DFT results

Formula; System; Method; Remark; Result
amorphous SiO2 with 4.1 OH per nm²; "bis(ethylcyclopentadienyl)ruthenium adsorbed on a full inhibitor layer of pivalic acid (bound by tBuCOOH + OH* → C5H9O2* + H2O; 2.8 per nm²), 1.45 nm² cell"; rev-vdW-DF2//r2SCAN+rVV10; "not checked against measurements; one patch of a glass that a learned potential made; the slab has a lower form"; adsorption energy of the intact molecule, negative when bound -0.57 eV
amorphous InGaZnO4 cooled from the melt at 3 K/ps; metal with a share of the trapped electrons at an O vacancy (charge 0); LAK ΔSCF on r2SCAN geometries; "not checked against measurements; a learned potential made the glass; some sites may ionize in a larger cell; some sites include a lasting rearrangement of the glass"; "Zn 2p BE shift vs. the defect-free film's Zn mean (average of 11 Zn sites) -0.11 eV; ΔEB(Zn 2p) relative to the Zn average in the defect-free film (minimum of 11 Zn sites) -0.48 eV; Zn 2p core-level binding energy shift relative to the Zn average in the defect-free film (maximum over 11 sites where the atom is Zn) 0.22 eV; intersite spread in the chemical shift of the Zn 2p photoelectron binding energy (1σ, restricted to the 11 sites where that atom is Zn) 0.26 eV"